First-principles data

compound  symmetry  functional  remark  ω$_{max}$(Γ) [cm-1]
KHBr2  R-3m  vdW-DF-cx  without LO-TO splitting  1079